compound; space group; system; functional; remark; result
RbCrVCl6; -; (11-20) film, about 9 Å thick, with I for the outermost Cl; HSE12s; -; calculated bandgap 1.35 eV
LaO₂; P1̄, No. 2; -; PBEsol; -; formation energy from the elements -2.87 eV per atom
TiIrCoSi; F-43m; (110) surface, 6.3 Å film; PBEsol; not the ground state; work function φ 4.46 eV
IrV₃Zr₂ (101̄0) surface; P6₃/mmc, No. 194; 8.9 Å film; HSE06; -; calculated bandgap 0.00 eV
CsMgTlTe2; C2/m; -; PET-MAD-S 1.6+D3(BJ) (machine-learned potential); -; formation energy from the elements -0.98 eV per atom
Ir₄MnY₂Si₃; P4̄m2, No. 115; Sc-on-Y substitution, 1 in 8; HSE06; "not the ground state; doubtful: the cells may differ in a second way, such as a distortion that only some of them made, so their differences needn't come from the stated change"; substitution energy 0.16 eV
As₃PTe₆; Cm, No. 8; -; rVV10; -; bulk elastic modulus 32 GPa
In₄CuAu; P4/mmm, No. 123; -; MACE-MPA-0 (machine-learned potential); -; "Hill-averaged shear modulus G_H 18.46 GPa; E_Hill 49.83 GPa; single-crystal elastic constant C11 79.41 GPa; single-crystal elastic constant C12 41.54 GPa; single-crystal elastic constant C13 43.86 GPa; single-crystal elastic constant C33 79.94 GPa"